Crystal & Symmetry & Theory & net magnetization [μ_B/atom] \\
\hline
tetragonal ordered Zr$_{0.5}$Ti$_{0.5}$In & P4/mmm & r²SCAN & 0.00 \\
rhombohedral Al1 Bi2 Ga1 O6 & R3 & r2SCAN+rVV10 & 0.00 \\
NaLiThN2 & P3m1 & r²SCAN & 0.00 \\
Li3SbS3 & R3c & PBE & 0.00 \\